[GFN1-xTB (tight binding)] rock salt indium nitride, -2.4% biaxial strain in the (001) plane: strain energy per atom = 16.97 meV/atom, direction-averaged in-plane stress σ_ip (positive for tension) = -8.674 GPa
[DFT-r2SCAN] Sb2S3, sheet, -1.6% uniaxial strain along a shortest lattice vector: strain energy per atom = 1.665 meV/atom, uniaxial stress (tension positive) = -0.743 N/m
[MACE-MPA-0 (machine-learned potential)] AgPSe in Pnma, #62, +1.6% biaxial strain in the (001) plane: strain energy per atom = 1.657 meV/atom, direction-averaged in-plane stress σ_ip (positive for tension) = 0.706 GPa
[DFT-r2SCAN] 3R delafossite YCuO2, +2.4% biaxial strain in the (10-10) plane, other dimensions held: strain energy per atom = 16.59 meV/atom, direction-averaged in-plane stress σ_ip (positive for tension) = 7.141 GPa
[EAM (force field)] Ag5Cu3 in P2/m, #10, +1.6% biaxial strain in the (001) plane, other dimensions held: strain energy per atom = 6.194 meV/atom, direction-averaged in-plane stress σ_ip (positive for tension) = 3.896 GPa
[DFT-PBEsol] Hg3Be5S7Se in P3m1, #156, +2.4% biaxial strain in the (10-10) plane, other dimensions held: strain energy per atom = 11.84 meV/atom, direction-averaged in-plane stress σ_ip (positive for tension) = 4.202 GPa
[rev-vdW-DF2] Ga2Te5 in Cmc21, +0.8% uniaxial strain along [100]: strain energy per atom = 0.325 meV/atom, uniaxial stress (tension positive) = 0.417 GPa
[CHGNet 0.3.0+D3(BJ) (machine-learned potential)] Pt3SSe5 in P31m, +1.5% uniaxial strain along [11-20] (remark: doubtful: it relaxed to a cell whose proportions differ from the given one's by over 8%): strain energy per atom = 0.651 meV/atom, uniaxial stress (tension positive) = 0.803 GPa